Simulation summary

| compound | space group | case | method | remark | result |
|---|---|---|---|---|---|
| GdCu2Ge2 | I4/mmm | (100) surface, 8.1 Å film | r2SCAN | doubtful: it includes the strain energy of another functional's geometry | surface energy σ 1.52 J m⁻² |
| NbW2S3Te3 | Cm | neutral vacancy on the W sublattice (VW) (10-fold site), 27-atom cell, μi = μi(pure element) | vdW-DF3-opt2 | doubtful: it includes the strain energy of another functional's geometry | ΔEf 3.08 eV |
| Bi2O3 | Pbcn | (010) surface, 10.4 Å film | HSE06 | - | EA 2.03 eV |
| Sr4BiTe3 | Pm-3m | substitutional I on the Te site (ITe), 1/12 substitution | TM | - | electronic density of states near the Fermi level (within about 0.4 eV) 0.495 states/eV per atom |
| ScIn2N3 (010) | Immm | 11.6 Å slab | r2SCAN | - | EA 3.20 eV |
| Pb2SBr2 | Cmcm | sheet, 1 layer | LDA | - | E_vac − E_VBM 5.43 eV |
| MnAu2Ag (100) | I-4m2 | 4.0 Å slab | PBEsol | - | maximum local spin moment 4.229 Bohr magnetons |
| Nb3B4 | C2/m | Se substituting for B (9-fold site), 1 in 20 | r²SCAN+rVV10 | - | substitution energy E_sub 4.87 eV |
| gallium antimonide (10-11) | R-3m | 11.1 Å slab | PBEsol+D3(BJ) | doubtful: it includes the strain energy of another functional's geometry | surface energy σ 1.12 J m⁻² |
| Ta5Mo (110) | P4/mmm | 4.6 Å slab | HSE06 | - | electronic density of states near the Fermi level (within about 0.2 eV) 1.031 states/eV per atom |
| BaAu2InSn (100) | I-4m2 | 4.6 Å slab | TM | - | computed bandgap 0.00 eV |
| Ba5Ge2Bi | I4/mcm | neutral vacancy on the Ba sublattice (VBa) (8-fold site), calculated in a cell of 32 atoms | r2SCAN | - | avg. 1NN radial relaxation around the defect (+ outward, − inward) -0.150 Å; largest displacement magnitude among host-lattice atoms 0.925 Å |